Calculated properties

RPBE gives interstitial C at the Σ75 (3 -4 0)/(2 -11 10) 52.2° asymmetric grain boundary in CsCl-type RuAl (MLFF-screened site, rank 3 out of 125 counting from the most stable, areal solute concentration 0.75 atoms/nm²) (remark: not checked against measurements) a segregation energy from its most stable site in bulk RuAl (negative if bound) of -1.37 eV. DFT-r2SCAN predicts that a Ga atom (bonded to 4 O; 3.38 Å from the defect) at an O vacancy (charge +2; the missing O was bonded to 2 Ga and 1 Zn; nearest metals Ga at 1.9 Å, Ga at 2.0 Å, Zn at 2.2 Å, Zn at 3.1 Å and Ga at 3.2 Å) in a-GaZnO (Ga:Zn = 1:1) (remark: such values missed their lab check; a learned potential made the glass; the sign means little, as η is near 1) has a quadrupole coupling C_Q of ⁷¹Ga of -14.5 MHz and a field-gradient asymmetry η of 0.92. ωB97M-V//ωB97X-D3(BJ) predicts that the gas-phase ligand exchange TiCl4 + SiH2Cl2 → TiHCl3 + SiHCl3 (remark: not checked against measurements; part of the path wasn't followed, so the barrier may be higher) has a transition-state enthalpy at 298 K (relative to the separated reactants, singlet path) of 112.3 kJ/mol. rev-vdW-DF2 gives the reaction Si3H8* + Cl* → SiH3SiH2SiH2* + HCl* on the Co/Si-terminated CoSi(100) surface (remark: not checked against measurements; an adsorbate has partly split) a reaction energy (each species adsorbed separately) of 0.61 eV. r2SCAN-D4//ωB97X-D3(BJ) gives the gas-phase dissociative electron attachment e⁻ + Nb(NtBu)(NEt2) → Nb(NtBu) + NEt2⁻ (remark: not checked against measurements; a ground state's spin is unsure) a thermochemical threshold energy at 0 K of 2.56 eV. ωB97M-V//ωB97X-D3(BJ) gives the gas-phase dissociation SnH(OH)2⁻ → Sn(OH)2⁻ + H (remark: not checked against measurements) a dissociation energy at 0 K of 2.78 eV. DFT-r2SCAN gives an O atom (bonded to 3 In; 2.71 Å from the defect) at an O vacancy holding two H (charge 0; as two H on metals; the missing O was bonded to 2 In and 2 Ga; nearest metals Ga at 2.1 Å, In at 2.1 Å, Ga at 2.2 Å, In at 2.5 Å and Ga at 3.3 Å) in a-InGaO (In:Ga = 3:1) (remark: not checked against measurements; a learned potential made the glass; with the core hole its sign may differ) an initial-state O 1s binding-energy shift (relative to its element's mean in the defect-free film) of -0.14 eV and an initial-state O 1s binding-energy shift (relative to the same atom without the defect) of -0.06 eV. ωB97M-V//ωB97X-D3(BJ) gives the gas-phase dissociation SiHMe⁺ → SiMe + H⁺ (remark: not checked against measurements) a dissociation energy at 0 K of 8.41 eV. LAK + Landauer transport gives the asymmetric 61° intergranular boundary (1 -1 0 1)/(8 -3 -5 -7) in Ru (hcp) (remark: the same calculation in r2SCAN missed its lab check; a form of nearly equal energy has another resistance) a specific resistance of 0.768 fΩ m², a mean electron reflection probability (incident from the (1 -1 0 1) grain) of 55.3 %, a mean electron reflection probability (incident from the (8 -3 -5 -7) grain) of 56.2 % and a Landauer conductance per area of 0.7266 ×10¹⁵ S/m². ωB97M-V without VV10//ωB97X-D3(BJ) predicts that gaseous RhCl(PF3)2 (name: chlorobis(trifluorophosphine)rhodium) has a dipole moment of 2.79 D. DFT (LDA) predicts that tetragonal (P42/nmc) HfO2 with Al on 6.25% of the cation sites and compensating vacancies on 1.56% of the O sites, with the dopants filling adjacent cation planes in turn, normal to the polar phase's b axis (stress-free, Hf30Al2O63 cell) (remark: the same calculation in r2SCAN+rVV10 missed its lab check) has an energy relative to the polar Pca21 phase of 9.5 meV per formula unit. r2SCAN ΔSCF on r2SCAN+rVV10 geometries gives a surface O atom (bonded to H and 2 Zn, and to Mg of the adsorbate; 0.3 Å below the adsorbate-free surface's top heavy atom; one of 2 alike) beside intact adsorbed MgCp2 on amorphous InGaZnO4 with a surface OH density of 6.9 nm⁻² (surface concentration Γ = 0.86 nm⁻²) (remark: its lab check passed, but had no case like this; one small patch, and a learned potential made the glass; the surface is metastable, as it has a lower form; partly dissociated, with a bond stretched by over 18%; a bond of the surface opens) a core-level O 1s binding energy (from the vacuum level of the adsorbate-free surface, calibrated to one measured line) of 536.40 eV, a core-level O 1s binding-energy shift (relative to the substrate's own line) of 1.85 eV, an initial-state part of the O 1s shift (relative to the substrate's own line) of 0.56 eV and a final-state (screening) part of the O 1s shift (relative to the substrate's own line) of 1.29 eV.